First-principles data

[ωB97M-V/SMD//B3LYP-D4] the aqueous cleavage of the Ge-H bond of GeH(SiH3)2-H (a cluster model of SiGe) by HF, 3 further explicit waters, etchant at 1 mol/L, direct path with no adduct (remark: this method missed its lab check; ωB97M-V's barriers for Ge and SiGe are far above those from measured etch rates): gas-phase electronic contribution to the activation free energy at 25 °C = 127.4 kJ mol⁻¹, continuum solvation contribution to the Gibbs energy of activation at 25 °C = -24.4 kJ mol⁻¹, zero-point vibrational energy (ZPVE) contribution to the Gibbs energy of activation at 25 °C = -4.1 kJ mol⁻¹, finite-temperature enthalpy correction to the Gibbs free energy barrier (without ZPVE) at 25 °C = 1.4 kJ mol⁻¹, contribution of the entropy of activation to ΔG‡ at 25 °C (−TΔS‡) = 46.9 kJ mol⁻¹
[ωB97M-V/SMD//B3LYP-D4] the aqueous cleavage of the Ge-Si bond of Ge(SiH3)2F-SiH3 (a cluster model of SiGe) by HF, 3 further explicit waters, etchant at 1 mol/L, associative path (remark: this method missed its lab check; ωB97M-V's barriers for Ge and SiGe are far above those from measured etch rates): gas-phase electronic contribution to the activation free energy at 25 °C = 139.3 kJ mol⁻¹, continuum solvation contribution to the Gibbs energy of activation at 25 °C = -27.4 kJ mol⁻¹, zero-point vibrational energy (ZPVE) contribution to the Gibbs energy of activation at 25 °C = -4.7 kJ mol⁻¹, finite-temperature enthalpy correction to the Gibbs free energy barrier (without ZPVE) at 25 °C = 2.1 kJ mol⁻¹, contribution of the entropy of activation to ΔG‡ at 25 °C (−TΔS‡) = 46.3 kJ mol⁻¹
[ωB97M-V/SMD//B3LYP-D4] In–O bond cleavage in In(OH)F(H2O)-OIn(OH)2(H2O) (a cluster model of In2O3) by F⁻ in aqueous solution, 3 further explicit waters, etchant at 1 mol/L, a path on which the metal first binds the new group (remark: this method missed its lab check; rough, as its top isn't a saddle; the metal has fewer neighbors than in many solids, so may react far more easily than its film; the metal may hold too few waters; ωB97M-V's barriers on metals are below measured ones; forms with a further bridge, which can be much lower, were left out): gas-phase electronic contribution to the activation free energy at 25 °C = 15.7 kJ mol⁻¹, continuum solvation contribution to the Gibbs energy of activation at 25 °C = 25.1 kJ mol⁻¹, zero-point vibrational energy (ZPVE) contribution to the Gibbs energy of activation at 25 °C = -2.0 kJ mol⁻¹, finite-temperature enthalpy correction to the Gibbs free energy barrier (without ZPVE) at 25 °C = -0.8 kJ mol⁻¹, contribution of the entropy of activation to ΔG‡ at 25 °C (−TΔS‡) = 0.3 kJ mol⁻¹
[ωB97M-V/SMD//B3LYP-D4] Si–Sn bond cleavage in Si(OH)3-SnH3 (a cluster model of SiGeSn) by F⁻ in aqueous solution, 3 further explicit waters, etchant at 1 mol/L, associative path (remark: this method missed its lab check): gas-phase electronic contribution to the activation free energy at 25 °C = 74.6 kJ mol⁻¹, continuum solvation contribution to the Gibbs energy of activation at 25 °C = -23.6 kJ mol⁻¹, zero-point vibrational energy (ZPVE) contribution to the Gibbs energy of activation at 25 °C = -13.7 kJ mol⁻¹, finite-temperature enthalpy correction to the Gibbs free energy barrier (without ZPVE) at 25 °C = 0.5 kJ mol⁻¹, contribution of the entropy of activation to ΔG‡ at 25 °C (−TΔS‡) = -0.5 kJ mol⁻¹
[ωB97M-V/SMD//B3LYP-D4] breaking of the Si-C bond in a cluster model of SiC or SiCO, Si(OH)2F-CH2SiH3, through acid hydrolysis with H3O⁺ in water, 3 further explicit waters, etchant at 1 mol/L, direct path with no adduct (remark: this method missed its lab check; probably too high, as the hydronium must stay beside the bond): gas-phase electronic contribution to the activation free energy at 25 °C = 79.6 kJ mol⁻¹, continuum solvation contribution to the Gibbs energy of activation at 25 °C = 31.4 kJ mol⁻¹, zero-point vibrational energy (ZPVE) contribution to the Gibbs energy of activation at 25 °C = 2.9 kJ mol⁻¹, finite-temperature enthalpy correction to the Gibbs free energy barrier (without ZPVE) at 25 °C = -3.9 kJ mol⁻¹, contribution of the entropy of activation to ΔG‡ at 25 °C (−TΔS‡) = 62.3 kJ mol⁻¹
[ωB97M-V/SMD//B3LYP-D4] Si-N bond breaking by H3PO4(aq) in SiCN modeled as a Si(NH2)3-NHSi(CH3)3 cluster, 3 further explicit waters, etchant at 1 mol/L, associative path (remark: this method missed its lab check; probably overstates the barrier, as another protonated group would leave first; ωB97M-V's Si-N barriers are far below those from measured etch rates): gas-phase electronic contribution to the activation free energy at 25 °C = -38.7 kJ mol⁻¹, continuum solvation contribution to the Gibbs energy of activation at 25 °C = 107.4 kJ mol⁻¹, zero-point vibrational energy (ZPVE) contribution to the Gibbs energy of activation at 25 °C = -18.6 kJ mol⁻¹, finite-temperature enthalpy correction to the Gibbs free energy barrier (without ZPVE) at 25 °C = 3.4 kJ mol⁻¹, contribution of the entropy of activation to ΔG‡ at 25 °C (−TΔS‡) = -9.0 kJ mol⁻¹
[ωB97M-V/SMD//B3LYP-D4] aqueous cleavage of the Si-H bond of Si-H at a corner of a ten-atom cage cut from silicon and capped with H, as on a (111) face (a cluster model of silicon) by HF, 3 further explicit waters, etchant at 1 mol/L, direct path with no adduct (remark: this method missed its lab check): gas-phase electronic contribution to the activation free energy at 25 °C = 100.5 kJ mol⁻¹, continuum solvation contribution to the Gibbs energy of activation at 25 °C = -8.3 kJ mol⁻¹, zero-point vibrational energy (ZPVE) contribution to the Gibbs energy of activation at 25 °C = -10.7 kJ mol⁻¹, finite-temperature enthalpy correction to the Gibbs free energy barrier (without ZPVE) at 25 °C = 4.6 kJ mol⁻¹, contribution of the entropy of activation to ΔG‡ at 25 °C (−TΔS‡) = 41.6 kJ mol⁻¹
[ωB97M-V/SMD//B3LYP-D4] aqueous cleavage of the Si-N bond of SiF3-NHSiH3 (a cluster model of silicon nitride) by water (helped by acetic acid), 3 further explicit waters, etchant at 1 mol/L, associative path (remark: this method missed its lab check; ωB97M-V's Si-N barriers are far below those from measured etch rates): gas-phase electronic contribution to the activation free energy at 25 °C = -9.1 kJ mol⁻¹, continuum solvation contribution to the Gibbs energy of activation at 25 °C = -25.3 kJ mol⁻¹, zero-point vibrational energy (ZPVE) contribution to the Gibbs energy of activation at 25 °C = 0.1 kJ mol⁻¹, finite-temperature enthalpy correction to the Gibbs free energy barrier (without ZPVE) at 25 °C = -4.1 kJ mol⁻¹, contribution of the entropy of activation to ΔG‡ at 25 °C (−TΔS‡) = 63.3 kJ mol⁻¹
[ωB97M-V/SMD//B3LYP-D4] Sn-O bond breaking by HF(aq) in SnO2 modeled as a Sn(OH)3-OSn(OH)3 cluster, 4 further explicit waters, etchant at 1 mol/L, a path on which the metal first binds the new group (remark: this method missed its lab check; the metal has fewer neighbors than in many solids, so may react far more easily than its film; the metal may hold too few waters; ωB97M-V's barriers on metals are below measured ones; forms with a further bridge, which can be much lower, were left out): gas-phase electronic contribution to the activation free energy at 25 °C = 48.2 kJ mol⁻¹, continuum solvation contribution to the Gibbs energy of activation at 25 °C = 2.4 kJ mol⁻¹, zero-point vibrational energy (ZPVE) contribution to the Gibbs energy of activation at 25 °C = 3.9 kJ mol⁻¹, finite-temperature enthalpy correction to the Gibbs free energy barrier (without ZPVE) at 25 °C = -2.2 kJ mol⁻¹, contribution of the entropy of activation to ΔG‡ at 25 °C (−TΔS‡) = 3.9 kJ mol⁻¹
[ωB97M-V/SMD//B3LYP-D4] the aqueous cleavage of the Ta-O bond of TaO(OH)2-OTaO(OH)2 (a cluster model of Ta2O5) by HO2⁻ (keeping its O-O bond), 3 further explicit waters, etchant at 1 mol/L, a path on which the metal first binds the new group (remark: this method missed its lab check; rough, as its top isn't a saddle; the metal has fewer neighbors than in many solids, so may react far more easily than its film; the metal may hold too few waters; ωB97M-V's barriers on metals are below measured ones; forms with a further bridge, which can be much lower, were left out): gas-phase electronic contribution to the activation free energy at 25 °C = 57.2 kJ mol⁻¹, continuum solvation contribution to the Gibbs energy of activation at 25 °C = 23.6 kJ mol⁻¹, zero-point vibrational energy (ZPVE) contribution to the Gibbs energy of activation at 25 °C = -11.1 kJ mol⁻¹, finite-temperature enthalpy correction to the Gibbs free energy barrier (without ZPVE) at 25 °C = 2.3 kJ mol⁻¹, contribution of the entropy of activation to ΔG‡ at 25 °C (−TΔS‡) = -6.6 kJ mol⁻¹
[ωB97M-V/SMD//B3LYP-D4] aqueous cleavage of the Si-O bond of Si(OH)F2-OH by OH⁻, 3 further explicit waters, etchant at 1 mol/L, associative path (remark: this method missed its lab check): gas-phase electronic contribution to the activation free energy at 25 °C = 77.2 kJ mol⁻¹, continuum solvation contribution to the Gibbs energy of activation at 25 °C = 3.5 kJ mol⁻¹, zero-point vibrational energy (ZPVE) contribution to the Gibbs energy of activation at 25 °C = -9.8 kJ mol⁻¹, finite-temperature enthalpy correction to the Gibbs free energy barrier (without ZPVE) at 25 °C = -2.7 kJ mol⁻¹, contribution of the entropy of activation to ΔG‡ at 25 °C (−TΔS‡) = 5.5 kJ mol⁻¹
[ωB97M-V/SMD//B3LYP-D4] aqueous scission of the silicon–oxygen bond in Si(OH)3-OSiH3 (a molecular model for SiO2) by HF in the presence of H3O⁺, 3 further explicit waters, etchant at 1 mol/L, its parts already together, associative path (remark: this method missed its lab check): gas-phase electronic contribution to the activation free energy at 25 °C = 25.0 kJ mol⁻¹, continuum solvation contribution to the Gibbs energy of activation at 25 °C = -42.4 kJ mol⁻¹, zero-point vibrational energy (ZPVE) contribution to the Gibbs energy of activation at 25 °C = 21.1 kJ mol⁻¹, finite-temperature enthalpy correction to the Gibbs free energy barrier (without ZPVE) at 25 °C = -3.7 kJ mol⁻¹, contribution of the entropy of activation to ΔG‡ at 25 °C (−TΔS‡) = 62.5 kJ mol⁻¹
[ωB97M-V/SMD//B3LYP-D4] aqueous cleavage of the B-O bond of B(OH)2-OSi(OH)3 (a cluster model of borosilicate glass) by H2O2 (keeping its O-O bond), 3 further explicit waters, etchant at 1 mol/L, associative path (remark: this method missed its lab check): gas-phase electronic contribution to the activation free energy at 25 °C = 1.8 kJ mol⁻¹, continuum solvation contribution to the Gibbs energy of activation at 25 °C = -8.1 kJ mol⁻¹, zero-point vibrational energy (ZPVE) contribution to the Gibbs energy of activation at 25 °C = 1.9 kJ mol⁻¹, finite-temperature enthalpy correction to the Gibbs free energy barrier (without ZPVE) at 25 °C = -6.7 kJ mol⁻¹, contribution of the entropy of activation to ΔG‡ at 25 °C (−TΔS‡) = 68.7 kJ mol⁻¹
[ωB97M-V/SMD//B3LYP-D4] acid hydrolysis of the Hf–O bond in the HfO2 cluster model Hf(OH)3-OHf(OH)3 by aqueous H3O⁺, no further explicit waters, etchant at 1 mol/L, hydrolysis (remark: this method missed its lab check; the metal has fewer neighbors than in many solids, so may react far more easily than its film; the metal may hold too few waters; with so few waters the separated reactants lie too high, so the etchant seems too reactive; ωB97M-V's barriers on metals are below measured ones; forms with a further bridge, which can be much lower, were left out): gas-phase electronic contribution to the activation free energy at 25 °C = 106.3 kJ mol⁻¹, continuum solvation contribution to the Gibbs energy of activation at 25 °C = -36.0 kJ mol⁻¹, zero-point vibrational energy (ZPVE) contribution to the Gibbs energy of activation at 25 °C = -7.2 kJ mol⁻¹, finite-temperature enthalpy correction to the Gibbs free energy barrier (without ZPVE) at 25 °C = -2.9 kJ mol⁻¹, contribution of the entropy of activation to ΔG‡ at 25 °C (−TΔS‡) = 6.8 kJ mol⁻¹
[ωB97M-V/SMD//B3LYP-D4] HF/AcOH-induced Si–O scission in Si(OH)F2-OSiH3 (a cluster mimicking SiO2) in aqueous medium, 3 further explicit waters, etchant at 1 mol/L, its parts already together, associative path (remark: this method missed its lab check): gas-phase electronic contribution to the activation free energy at 25 °C = 15.8 kJ mol⁻¹, continuum solvation contribution to the Gibbs energy of activation at 25 °C = -43.3 kJ mol⁻¹, zero-point vibrational energy (ZPVE) contribution to the Gibbs energy of activation at 25 °C = 6.8 kJ mol⁻¹, finite-temperature enthalpy correction to the Gibbs free energy barrier (without ZPVE) at 25 °C = -2.3 kJ mol⁻¹, contribution of the entropy of activation to ΔG‡ at 25 °C (−TΔS‡) = 60.4 kJ mol⁻¹
[ωB97M-V/SMD//B3LYP-D4] H2PO4⁻-assisted hydrolysis of the Si–N bond in Si(NH2)3-NH2 (a silicon nitride cluster model) in aqueous solution, 3 further explicit waters, etchant at 1 mol/L, associative path (remark: this method missed its lab check; ωB97M-V's Si-N barriers are far below those from measured etch rates): gas-phase electronic contribution to the activation free energy at 25 °C = 60.1 kJ mol⁻¹, continuum solvation contribution to the Gibbs energy of activation at 25 °C = 11.0 kJ mol⁻¹, zero-point vibrational energy (ZPVE) contribution to the Gibbs energy of activation at 25 °C = -2.1 kJ mol⁻¹, finite-temperature enthalpy correction to the Gibbs free energy barrier (without ZPVE) at 25 °C = -0.9 kJ mol⁻¹, contribution of the entropy of activation to ΔG‡ at 25 °C (−TΔS‡) = 1.5 kJ mol⁻¹